Calculated properties

Q: What does LC-ωPBE-D3(BJ)/SMD//B3LYP-D4 give for OH⁻-mediated Ge–O bond scission in the GeO2 model cluster GeCl3-OGeH3 in water (microsolvated by 3 extra waters, 1 mol/L etchant, associative route) (remark: this method missed its lab check; the change with temperature is unreliable)?
A: The common logarithm of the transition-state theory (TST) rate per bond per second in 1 molar etchant at 80 °C is 3.9.

Q: What does ωB97X-D3(BJ) give for gaseous SeMe(SH) (name: methyl(sulfanyl)selenium)?
A: The zero-point vibrational energy is 1.297 eV, the lowest harmonic vibrational wavenumber is 147 cm⁻¹ and the highest ν_harm is 3197 cm⁻¹.

Q: What does HSE06 on r2SCAN geometries give for a Ga atom (bonded to 4 O; 3.01 Å from the defect) at an O vacancy holding one H (charge -1; as H on metal; the missing O was bonded to 2 Ga and 2 Zn; nearest metals Ga at 1.4 Å, Ga at 1.7 Å, Ga at 2.1 Å, Ga at 3.0 Å and Ga at 3.6 Å) in a-Ga-Zn-O (cation ratio Ga:Zn = 5:1) (remark: such values missed their lab check; a learned potential made the glass; metals trap two of the electrons, and in HSE06 such forms are almost never as stable as charge +1)?
A: The ⁷¹Ga quadrupole coupling C_Q (eQV_zz/h) is -12.2 MHz.

Q: What does r2SCAN+rVV10 give for the etch step *ZrF4 + *O + HF(g) + HF(g) → *ZrF4-F + *O-H + HF(g) (HF splitting its H-F bond over ZrF4 and O, with a second HF as the proton's relay) on fluorinated monoclinic ZrO2(-111), with 18.0 F per nm² (at a site with one Zr that starts bonded to O at 1.97, O at 1.99, O at 2.24, F at 2.02, F at 2.07, F at 2.16 and F at 2.36 Å, 1.33 nm² cell) (remark: the surface is metastable, as it has a lower form)?
A: The Zr-F distance at the transition state (a bond that the reaction forms) is 2.07 Å, the F-H distance at the transition state (a bond that the reaction forms) is 1.04 Å, the O-H distance at the transition state (a bond that the reaction forms) is 1.15 Å, the F-H distance at the transition state (a bond that the reaction breaks, shorter of two) is 1.23 Å, the F-H distance at the transition state (a bond that the reaction breaks, longer of two) is 1.29 Å and the lower limit on the imaginary-mode frequency ν_i at the saddle point is 432 cm⁻¹.